First-principles data

r²SCAN molecular dynamics run on reconstructed β-Ga2O3(010) surface, free of adsorbates, recoil ejection of Ga from the surface, Ga recoil of 20.55 eV, one trajectory, polar 50° from the outward normal, azimuth random among open directions, Ga 0.29 Å below the topmost atom with 4 bonds to surface O atoms, 1.37 nm² cell, 0 K finished: kinetic energy of the Ga along the normal (at 11.1 fs) = 7.42 eV, kinetic energy of the Ga along the normal (at 23.45 fs) = 6.01 eV, kinetic energy of the Ga along the normal (at 35.25 fs) = 5.05 eV, kinetic energy of the Ga along the normal (at 49.18 fs) = 4.30 eV, kinetic energy of the Ga along the normal (at 65.44 fs) = 3.62 eV, kinetic energy of the Ga along the normal (at 80.62 fs) = 3.13 eV